Calculated properties

Task: estimate the r2SCAN-D4//PBE0-D3(BJ) result for the gas-phase reaction Sn(NMe2)2 → Sn(NMe2) + NMe2 (remark: not checked against measurements).
Answer: bond dissociation enthalpy at 298 K 229.8 kJ mol⁻¹